1. Hf4AuGeC2 (space group P-6m2), +1.5% biaxial strain in the (0001) plane: r2SCAN+SOC density of states within about 0.2 eV of the Fermi level 0.419 states/eV per atom, energy relative to the unstrained cell 6.831 meV/atom, mean in-plane stress, positive in tension 4.424 GPa
2. Ca4Se3 (space group R-3m): r2SCAN+D3(BJ) density of states within about 0.2 eV of the Fermi level 0.137 states/eV per atom
3. Y2TiNiSi2 (space group P-4m2): vdW-DF-cx density of states within about 0.2 eV of the Fermi level 0.960 states/eV per atom, spin polarisation near the Fermi level -15.73 %, largest spin moment on one atom 0.294 μB
4. ErIrSi3 (space group I4mm), uniaxial strain ε = -1.6% along [001]: PBEsol+SOC density of states within about 0.2 eV of the Fermi level 1.343 states/eV per atom, largest spin moment on one atom 2.354 μB, largest orbital moment on one atom, in size 3.589 μB
5. Cr2Ni2C (space group R-3m): vdW-DF2 density of states within about 0.2 eV of the Fermi level 1.565 states/eV per atom
6. CrRu2MoN4 (space group P3m1): GGA-PBEsol density of states within about 0.2 eV of the Fermi level 0.664 states/eV per atom
7. Mn2Mo3Pt2Ni3 (space group P4/mmm), +1% biaxial strain in the (110) plane: r²SCAN (remark: doubtful: the cell isn't fully relaxed) density of states within about 0.2 eV of the Fermi level 0.708 states/eV per atom, spin polarisation near the Fermi level 0.78 %, largest spin moment on one atom 3.932 μB, mean in-plane stress, positive in tension 2.623 GPa
8. Hf3TiCu2 (space group Amm2): GGA-PBEsol density of states within about 0.2 eV of the Fermi level 0.557 states/eV per atom
9. MnTiVO4 (space group Cm): GGA-PBEsol density of states within about 0.2 eV of the Fermi level 0.378 states/eV per atom, spin polarisation near the Fermi level -58.54 %, largest spin moment on one atom 4.146 μB
10. La2Cu2AlGa5 (space group Amm2), uniaxial strain ε = -2.4% along [001]: GGA-PBEsol density of states within about 0.2 eV of the Fermi level 0.370 states/eV per atom, energy relative to the unstrained cell 2.972 meV/atom, uniaxial stress, positive in tension -1.895 GPa
11. AgSb2PSe2 (space group I-4m2): r2SCAN+rVV10 density of states within about 0.2 eV of the Fermi level 0.377 states/eV per atom
12. In2AlAs2Sb (space group P-3m1), -1.5% biaxial strain in the (0001) plane: WC density of states within about 0.2 eV of the Fermi level 0.463 states/eV per atom
13. Co4CuIn5 (space group P4/mmm): optB86b-vdW density of states within about 0.2 eV of the Fermi level 0.566 states/eV per atom, spin polarisation near the Fermi level 19.32 %, largest spin moment on one atom 0.529 μB
14. In3GaSn4 (space group Cmmm): r2SCAN-L (remark: doubtful: the k-mesh, or the interpolation on it, may be too coarse) density of states within about 0.2 eV of the Fermi level 0.498 states/eV per atom
15. Nb3CN2 (space group Immm), strained +3% in shear between [010] and [001]: GGA-PBEsol density of states within about 0.2 eV of the Fermi level 0.423 states/eV per atom, energy relative to the unstrained cell 3.787 meV/atom, shear stress 3.609 GPa
16. CsAu2PO4 (space group I-42m): GGA-PBEsol density of states within about 0.2 eV of the Fermi level 0.121 states/eV per atom
17. Ta3Nb2Pt (space group Cmmm): r²SCAN density of states within about 0.2 eV of the Fermi level 0.731 states/eV per atom
18. TiFeCoGe (space group F-43m), on the lattice of CrFeCoGe: WC density of states within about 0.2 eV of the Fermi level 0.510 states/eV per atom, mean Fermi velocity 2.150 10⁵ m/s, spin polarisation near the Fermi level 96.92 %, largest spin moment on one atom 0.600 μB
19. CrB-type YGe (space group Cmcm): DFT-LDA density of states within about 0.2 eV of the Fermi level 0.486 states/eV per atom, mean Fermi velocity 4.753 10⁵ m/s
20. Nb2Au4Cd3 (space group P-3m1), on the lattice of Zr2Au4Cd3: HSEsol density of states within about 0.2 eV of the Fermi level 0.426 states/eV per atom
21. CSi4 (space group I41/amd): HSE density of states within about 0.2 eV of the Fermi level 0.040 states/eV per atom, shear modulus (Hill average) 86.53 GPa, Young's modulus (Hill average) 211.2 GPa, elastic constant C11 238.8 GPa, elastic constant C12 52.13 GPa, elastic constant C13 79.69 GPa
22. Lu2ZnNi2 (space group Immm): MS-B86bl density of states within about 0.2 eV of the Fermi level 0.564 states/eV per atom
23. InGeP (space group P63mc): HSE density of states within about 0.2 eV of the Fermi level 0.350 states/eV per atom
24. LiPd2Zn (space group Fm-3m): HSEsol density of states within about 0.2 eV of the Fermi level 0.140 states/eV per atom